Within TASK, an O vacancy near the interface of Hf0.5Zr0.5O2/SiO2 on Si(001) (0.1 Å into the amorphous SiO2 from interface 2, the first interface of SiO2 with Hf0.5Zr0.5O2) (remark: one site in one model; shallow levels aren't counted) is found to have an equilibrium trap charge state with E$_{F}$ at E$_{v}$ of Si of 2 e and a stable defect charge at the n-type limit of the Si gap (E$_{F}$ = E$_{CBM}$) of 1 e.
Within r²SCAN, B substituting for the Si atom at a dangling-bond site (three Si back bonds) near the HfO$_{2}$/Si(001) interface (0.7 Å inside the Si from interface 2, where its bottom (001) surface meets HfO$_{2}$) (remark: one site in one model; shallow levels aren't counted) is found to have an equilibrium trap charge state with E$_{F}$ at E$_{v}$ of Si of 0.00 e and a stable defect charge at the n-type limit of the Si gap (E$_{F}$ = E$_{CBM}$) of -1 e.